First-principles data

- Cs3KAu4 (Pm-3m): B3PW91 average volume per atom 49.8 Å³/atom
- BaRuAs (#129), -2% biaxial strain parallel to (001): PET-OMat-S (machine-learned potential) average volume per atom 28.9 Å³/atom
- Si3GeO8 (#1): MACE-MPA-0 (machine-learned potential) average volume per atom 16.1 Å³/atom
- KIF2 (#194): HSEsol average volume per atom 25.3 Å³/atom
- Mg4PdAl (#97): HSE06 average volume per atom 19.7 Å³/atom
- rock-salt GeC (Fm-3m): LAK average volume per atom 10.3 Å³/atom
- TaNbCo4Al6 (#139), +1% biaxial strain parallel to (100): PET-OMAD-S (machine-learned potential) average volume per atom 13.1 Å³/atom
- GaAl3N4 (R-3m), -2% biaxial strain in the (0001) plane: GGA-PBEsol average volume per atom 8.3 Å³/atom